Computed values

Compound & Space group & Case & Functional & Result & experimental value \\
\hline
B8P7N & P3m1 & - & GFN1-xTB (tight binding) & bulk modulus 177 GPa & - \\
antifluorite Na2Se & Fm-3m & +3% uniaxial strain along [001], other dimensions held & GW (G0W0@PBE) & calculated band gap 3.5 eV & - \\
B2NP & I-42d & +1.5% equibiaxial strain in (110), other strain components zero & rVV10 & hole mass (harmonic mean over directions) 0.698 m_e & - \\
InAl3N2As2 & P-4m2 & - & r2SCAN & formation energy -0.7 eV/atom & - \\
Nb2Mo & P-3m1 & - & PBEsol & lowest optical phonon at the zone centre (negative if imaginary) 175.7 cm⁻¹; resistivity from phonons at 300 K (in the basal plane) 7.550 μΩ cm; resistivity from phonons at 300 K (along c) 7.826 μΩ cm; electron-phonon coupling constant λ 0.472; electrons' mean free path at 300 K 8.079 nm & - \\
cuprite (red copper oxide) & - & under biaxial strain of -0.5% in the (001) plane & PET-OMAD-S+D3(BJ) (machine-learned potential) & energy relative to the unstrained cell -0.031 meV/atom; mean in-plane stress, positive in tension 0.080 GPa & - \\
titanium tin carbide MAX phase & - & - & PBEsol & density 6.460 g/cm³; mean distance to the nearest neighbour 2.325 Å; lattice constant a 3.139 Å; lattice constant c 13.64 Å; mean distance from the Sn site to its 12 nearest neighbours 3.036 Å & density 6.36 g/cm³, a = 3.16, c = 13.68 Å \\
ilmenite-type ZnTiO3 & R-3 & - & PBE0 & calculated smallest direct gap 5.487 eV & band gap 3.1 eV \\